## hexagonal germanium(IV) oxide, (0001) face, 5.6 Å thick film
PBE+D3(BJ) results
ionisation energy: 7.80 eV

## GaCuSSe (Cc, monoclinic)
PBE results
remark: without LO-TO splitting
ω$_{max}$(Γ): 315 1/cm

## Rb3NbO8 (I-42m), neutral Rb vacancy (8-fold site), 24-atom cell
PBE results
total spin moment m$_s$ of the cell: 1 Bohr magnetons
maximum site-projected spin moment: 0.072 Bohr magnetons

## Ti$_3$CN$_2$ (I4/mmm, tetragonal), (001) face, 6.4 Å thick film
LDA results
density of states N(E) averaged over approximately E$_F$ ± 0.2 eV: 0.332 states/eV per atom

## Si$_3$CGe$_2$ (Imm2, orthorhombic), with +1.6% equibiaxial strain parallel to (001) in the ordered crystal's frame
r2SCAN results
density of states N(E) averaged over approximately E$_F$ ± 0.4 eV: 0.062 states/eV per atom

## GePbCSn (R3m), Ga substituting for Ge, 25% Ga
rev-vdW-DF2 results
cell parameter a: 4.015 Å
cell parameter along the c axis: 20.74 Å
average bond length at the dopant site (4 nearest neighbors): 2.641 Å
change in cell volume per atom: -0.469 %

## In2CO (P3m1), H substituting for O, 1 in 9
MACE-MPA-0 (machine-learned potential) results
ΔE$_{sub}$: 3.51 eV

## WTi3C4 (R-3m), Hf substituting for Ti (site 2 of 2), 1 in 12
rVV10 results
density of states N(E) averaged over approximately E$_F$ ± 0.4 eV: 0.285 states/eV per atom